First-principles data

CdHg₄Se₂S₃ (C2, no. 5) / r2SCAN meta-GGA / volume 27.4 Å^3/atom
W₄C₃ (I4/mmm, no. 139), substitutional phosphorus impurity at the carbon site (P_C) (site 2 of 2), substitution level 1/15 / r2SCAN meta-GGA / DOS near E_F (about ±0.4 eV) 0.410 states/eV per atom
D024 TiPd3 (P63/mmc), As substituting for Ti (site 2 of 2), 1 in 12 / PET-OMat-S (machine-learned potential) / energy of substitution 1.83 eV
InAl₃As₂P₂ (Pmm2, no. 25) / DFT-LDA / excess enthalpy over a mechanical mixture of Pmm2 InAl₃As₄ and Pmm2 InAl₃P₄ 6.884 meV per atom
Mg₂RhBiO₆ (R3, no. 146), substitutional platinum impurity at the rhodium site (Pt_Rh), substitution level 1/4 / PBEsol+DMFT / maximum dynamically screened moment of a d shell in the paramagnetic state 0.074 Bohr magnetons / maximum equal-time d-shell moment 1.181 Bohr magnetons
ordered InAs₀.₅Sb₀.₅(100) (P4/nmm, no. 129), film thickness 5.7 Å / HISS / electron work function 4.55 eV
TiMo3 (Cmmm), (010) surface, 4.5 Å film / DFT (PBEsol) (remark: doubtful) / DOS near E_F (about ±0.2 eV) 1.297 states/eV per atom
scheelite-type BaWO₄ (I4₁/a, no. 88), substitutional copper impurity at the tungsten site (Cu_W), 12.5% Cu doping / MS1 / theoretical largest E_g near the Fermi energy 2.728 eV / theoretical E_LUMO − E_HOMO 0.896 eV
Ca₆HfSe₂S₆ (Fm3̄m, no. 225) / DFT (PBEsol) / theoretical E_g 2.08 eV
Nb₃Mo₅ (Im3̄m, no. 229) / PET-OMAD-S (machine-learned potential) / isotropic shear modulus μ (Hill approximation) 70.20 GPa / E_VRH 190.1 GPa / elastic stiffness constant C11 360.4 GPa / elastic stiffness constant C12 145.4 GPa / elastic stiffness constant C44 52.44 GPa / maximum zone-centre phonon frequency ω_max of the modelled cell 254.1 cm⁻¹
monoclinic Sc₂O₃, substitutional platinum impurity at the scandium site (Pt_Sc) (site 3 of 3), substitution level 1/12 / r²SCAN+rVV10 / M_tot per cell 1 Bohr magnetons / largest atomic spin magnetic moment 0.518 Bohr magnetons
Y₆Pd₃In₂₂Sn₂ (P1, no. 1), short dopant–dopant distance / DFT (PBEsol) / DOS near E_F (about ±0.4 eV) 0.393 states/eV per atom / pair binding energy (negative = bound) 0.125 eV
Hf₂ZrTiSe₈ (P1, no. 1), neutral selenium vacancy (V_Se) (site 6 of 8), 24 atoms/cell / r²SCAN+D3(BJ) / mean outward NN displacement Δr around the defect 0.291 Å / maximum host-atom displacement 0.351 Å
ZrCuGeAs(100) (P4/nmm, no. 129), film thickness 7.4 Å / r²SCAN+SOC / DOS near E_F (about ±0.2 eV) 0.491 states/eV per atom
Zr₄IrPt (P4/mcc, no. 124) / r2SCAN meta-GGA / DOS near E_F (about ±0.4 eV) 1.099 states/eV per atom
K2Ag2GeS4 (Fddd), (001) surface, 5.2 Å film / r2SCAN meta-GGA / VBM depth below vacuum 5.25 eV
HgS(100) (P4₂/mnm, no. 136), film thickness 14.3 Å / HSE06 hybrid DFT / electron affinity χ 4.97 eV
Pb3SnO (Pm-3m) / SevenNet-l3i5 (machine-learned potential) / volume 27.3 Å^3/atom
MgCN₂ (R3̄m, no. 166), substitutional palladium impurity at the magnesium site (Pd_Mg), substitution level 1/16 / DFT-LDA / M_tot per cell 1.998 Bohr magnetons / largest atomic spin magnetic moment 1.040 Bohr magnetons
Y2SiS (I41/amd), neutral Y vacancy, 32-atom cell / r2SCAN meta-GGA / mean outward NN displacement Δr around the defect 0.001 Å / maximum host-atom displacement 0.152 Å
Cd₄Hg₃S₆Se (R3m, no. 160), neutral mercury vacancy (V_Hg) (next to 1 S and 3 Se), 42-atom supercell, referenced to the pure elements / PET-OMat-S+D3(BJ) (machine-learned potential) / E_form 1.73 eV
LiHfRhPb (F4̄3m, no. 216) / HSE06 hybrid DFT / optical transition energy (median) 3.826 eV
ordered NaBr₀.₂I₀.₈ (I4/mmm, no. 139), substitutional sulfur impurity at the iodine site (S_I) (site 2 of 2), substitution level 1/12 / HSE06 hybrid DFT / a 4.514 Å / lattice parameter c 31.70 Å / mean dopant–neighbour distance over the 6 closest atoms 3.035 Å / relative change in volume per atom -1.626 %
Rh₆CoPt₂, (100) film, around 11 Å in thickness, indices relative to the ordered structure's axes, outermost Rh exchanged for Ru / HISS / theoretical E_g 0.00 eV